Calculated properties

- reaction Ru(chd)(CO)* → Ru(chd)* + CO* on Ru(0001), chd: 1,3-cyclohexadiene: harmonic transition-state theory on rev-vdW-DF2 (remark: this method missed its lab check on barriers) log₁₀ of the forward rate constant kf (s⁻¹) at 200 °C 7.9, log₁₀ of the forward rate constant kf (s⁻¹) at 300 °C 9.0, log₁₀ of the forward rate constant kf (s⁻¹) at 400 °C 9.7, log10 of the reverse rate constant in s⁻¹ at 300 °C, per site at unit coverages 8.6